## FeSeS (Pca21)
DFT (r2SCAN) results
computed band gap: 0.60 eV